Calculated properties

When a short-circuited Ru(0001)/HfO2(111)/Ru(0001) capacitor with a polar Pca2_1 film (6 cation planes thick, hcp Ru strained to fit the film, abrupt single-domain model, polarization counted from cubic fluorite, polarized from bottom to top, with one O vacancy in the outermost layer at the bottom interface, one per 45 Å², neutral cell) is calculated with PBEsol with a finer k-mesh on r2SCAN+rVV10 geometries (remark: not checked against measurements), the energy of vacancy formation (uncorrected, O2 reservoir at 0 K) is 3.52 eV.